Computed values

Calculations on an m-HfO2 (011) slab in vacuum (P21/c, 8 cation layers) (HF uptake: 1 per 37 Å² per face) with r2SCAN+rVV10 (remark: not checked against measurements) yield a cation layer 1–2 spacing change vs. bulk (layer 1 at surface, avg. of both sides) of -8.1 %, a cation layer 2–3 spacing change vs. bulk (layer 1 at surface, avg. of both sides) of 2.8 %, a cation layer 3–4 spacing change vs. bulk (layer 1 at surface, avg. of both sides) of -1.4 % and a cation layer 4–5 spacing change vs. bulk (layer 1 at surface, avg. of both sides) of 0.9 %.
Calculations on a free-standing (100) film of 6 cation layers cut from monoclinic (P21/c) Hf0.5Zr0.5O2 (Hf and Zr in alternate planes, with 1 × (O replaced by 2 F) on each face per 27 Å² cell) with r2SCAN+rVV10 (remark: not checked against measurements) yield a bulk-referenced out-of-plane strain between cation planes 1 and 2 (labeled from the higher-vacuum-level side) of 1.4 %, a bulk-referenced out-of-plane strain between cation planes 2 and 3 (labeled from the higher-vacuum-level side) of 0.2 %, a bulk-referenced out-of-plane strain between cation planes 3 and 4 (labeled from the higher-vacuum-level side) of 0.0 %, a bulk-referenced out-of-plane strain between cation planes 4 and 5 (labeled from the higher-vacuum-level side) of 0.1 % and a bulk-referenced out-of-plane strain between cation planes 5 and 6 (labeled from the higher-vacuum-level side) of 1.0 %.
Calculations on a slab model of the tetragonal ZrO2 (110) surface (P42/nmc, free-standing, 6 cation layers) (Miller indices refer to a 3.6 × 3.6 × 5.2 Å cell, 2 O per 26 Å² cell on each surface replaced by 2 F each) with r2SCAN+rVV10 (remark: not checked against measurements; it may have no barrier to the lower form; only metastable) yield a bulk-referenced out-of-plane strain between cation planes 1 and 2 (labeled from the higher-vacuum-level side) of 5.3 %, a bulk-referenced out-of-plane strain between cation planes 2 and 3 (labeled from the higher-vacuum-level side) of -1.8 %, a bulk-referenced out-of-plane strain between cation planes 3 and 4 (labeled from the higher-vacuum-level side) of 1.3 %, a bulk-referenced out-of-plane strain between cation planes 4 and 5 (labeled from the higher-vacuum-level side) of -2.5 % and a bulk-referenced out-of-plane strain between cation planes 5 and 6 (labeled from the higher-vacuum-level side) of 8.3 %.